Q: What does r2SCAN+rVV10//rev-vdW-DF2 give for the elementary step CH$_{2}$CHCH$_{2}$* + * → CH$_{2}$CHCH* + H* on Ir(211) (remark: not checked against measurements)?
A: The reaction energy relative to isolated adsorbed species, without coadsorbate interactions is -0.15 eV.

Q: What does RPBE//rev-vdW-DF2 give for the reaction CH3C(CH)OH* + O* → CH3C(C)OH* + OH* on Ru(0001) (remark: not checked against measurements)?
A: The reaction energy relative to isolated adsorbed species, without coadsorbate interactions is 0.03 eV.

Task: estimate the rev-vdW-DF2 result for cyclo[C(CH$_{2}$)CHCHCHCH](ads) + O(ads) → cyclo[C(CH)CHCHCHCH](ads) + OH(ads) on Rh(211) (remark: not checked against measurements).
Answer: reaction energy relative to isolated adsorbed species, without coadsorbate interactions 0.20 eV

Q: What does RPBE//rev-vdW-DF2 give for the elementary step MoO((CH$_{3}$)$_{3}$CN)* → Mo((CH$_{3}$)$_{3}$CN)* + O* over Mo(321) (remark: this method puts whole depositions too far uphill)?
A: The reaction energy relative to isolated adsorbed species, without coadsorbate interactions is -0.18 eV.

Task: estimate the ωB97M-V//r2SCAN+rVV10 result for the reaction SiMe2(NMe2)2 → SiMe2(NMe2)* + NMe2* (SiMe2(NMe2)2 = bis(dimethylamino)dimethylsilane) on a-HfO$_{2}$ with an OH site density of 6.7 sites/nm² (in-plane cell area 1.19 nm²) (remark: not checked against measurements; one patch of a glass that a learned potential made; other bonds change too).
Answer: reaction energy before product desorption, relative to the separated reactants, with the surface annealed -0.84 eV

Task: estimate the rev-vdW-DF2 result for the reaction C2H5* → CH3* + CH2* on Al/Ir-terminated IrAl(110) (remark: not checked against measurements).
Answer: reaction energy relative to isolated adsorbed species, without coadsorbate interactions 0.37 eV

Q: What does RPBE//r2SCAN+rVV10 give for the reaction I* + H* → HI(g) (recombinative desorption) at neighbouring atoms of two dimers in one row (Ge-I and Ge-H) on otherwise clean Si(001)-2×1 (2.36 nm² cell) (remark: not checked against measurements; a state with two lone dangling bonds may have a lower, spin-polarized form)?
A: The energy of reaction to the separated products is 1.28 eV.

Q: What does rev-vdW-DF2//r2SCAN+rVV10 give for the reaction [C4H9O3P]H* + Ru(EtCp)(dmpd) → [C4H9O3P]Ru(EtCp)* + Hdmpd (Ru(EtCp)(dmpd) = (2,4-dimethylpentadienyl)(ethylcyclopentadienyl)ruthenium) at a full inhibitor layer of butylphosphonic acid (bound by BuPO3H2 + OH* → PC4H10O3* + H2O; 3.4 per nm²) on a-SiO$_{2}$ with an OH site density of 4.1 sites/nm² (in-plane cell area 1.45 nm²) (remark: not checked against measurements; one patch of a glass that a learned potential made; the slab has a lower form)?
A: The E(adsorbed products) − E(separated reactants) is -0.18 eV.

Q: What does rev-vdW-DF2//r2SCAN+rVV10 give for the reaction PH2(tBu) → C4H10P* + H* (by P-H scission, with the H going to the surface's N, opening one of the surface's Si-N bonds; PH2(tBu) = (tert-butyl)phosphine) on amorphous Si3N4 with 4.3 NH2 and 4.3 NH per nm² (1.16 nm² cell) (remark: not checked against measurements; its edge-sharing tetrahedra may be unusually reactive; one patch of a glass that a learned potential made; the slab has a lower form)?
A: The E(adsorbed products) − E(separated reactants) is 0.30 eV.

Task: estimate the r2SCAN+rVV10//rev-vdW-DF2 result for the Ir(CH$_{2}$CHCH$_{2}$)(CH$_{2}$CHCH)* → Ir(CH$_{2}$CHCH$_{2}$)* + CH$_{2}$CHCH* step on the Si-terminated IrSi(011) surface, indexed with b < a < c (remark: this method puts whole depositions too far uphill).
Answer: reaction energy relative to isolated adsorbed species, without coadsorbate interactions -0.40 eV

Q: What does rev-vdW-DF2 give for the reaction Co(Cp)* → Co* + (Cp)* on Si-terminated CoSi2(111) (remark: this method puts whole depositions too far uphill)?
A: The reaction energy relative to isolated adsorbed species, without coadsorbate interactions is 1.10 eV.

Task: estimate the rev-vdW-DF2//r2SCAN+rVV10 result for the reaction hexyne → C6H10* (in which the surface's Si-Si bond parts; hexyne = 3-hexyne) on Si(100)-(2×1), with one H on each dimer atom (1.18 nm² cell) (remark: not checked against measurements).
Answer: E(adsorbed products) − E(separated reactants) -1.82 eV

Task: estimate the HSE06-D3(BJ)//r2SCAN+rVV10 result for the reaction O-H* + O-SiH2I* → (O)2SiH2* + HI (later ligand exchange; following O-H* + SiH2I2 → O-SiH2I* + HI; the grafted Si is bonded to one O of the surface) on OH-terminated α-Al$_{2}$O$_{3}$(0001) with a bridging-OH coverage of 15.3 per nm² (in-plane supercell area 1.37 nm²) (remark: not checked against measurements; other bonds change too).
Answer: energy of reaction to the separated products 1.04 eV

Q: What does r2SCAN+rVV10//rev-vdW-DF2 give for the reaction CHCHCHC* → CCHCHC* + H* on Si-terminated C54-TiSi2(111) (remark: not checked against measurements; the surface itself rearranges)?
A: The reaction energy relative to isolated adsorbed species, without coadsorbate interactions is 0.31 eV.

Task: estimate the RPBE//rev-vdW-DF2 result for the bond scission of adsorbed CHNH$_{2}$ that gives NH$_{2}$* and CH* on the Al-terminated (110) surface of Al$_{3}$Ti (remark: not checked against measurements).
Answer: reaction energy relative to isolated adsorbed species, without coadsorbate interactions -1.19 eV

Task: estimate the RPBE//rev-vdW-DF2 result for the surface reaction CH$_{3}$C(CH$_{3}$)NC(CH$_{3}$)NC(CH$_{2}$)CH$_{2}$(ads) + O(ads) → CH$_{3}$C(CH$_{2}$)NC(CH$_{3}$)NC(CH$_{2}$)CH$_{2}$(ads) + OH(ads) on Cu(111) (remark: not checked against measurements).
Answer: reaction energy relative to isolated adsorbed species, without coadsorbate interactions -0.02 eV

Q: What does r2SCAN+rVV10//rev-vdW-DF2 give for the reaction H2* → 2 H* on Al-terminated θ-CuAl2(001) precovered with 2.7 (Cp) per nm² (slab cell with a surface area of 1.83 nm²) (remark: not checked against measurements)?
A: The reaction energy relative to isolated adsorbed species, without coadsorbate interactions is -0.24 eV.

Q: What does HSE06-D3(BJ)//r2SCAN+rVV10 give for the reaction Mo(NtBu)2(NMe2)2 → Mo(NtBu)2(NMe2)* + NMe2* (Mo(NtBu)2(NMe2)2 = bis(tert-butylimido)bis(dimethylamido)molybdenum) on amorphous MoO$_{3}$ with 4.1 OH/nm² (model of the native oxide on Mo) (in-plane cell area 1.46 nm²) (remark: not checked against measurements; one patch of a glass that a learned potential made)?
A: The E(adsorbed products) − E(separated reactants) is -1.86 eV.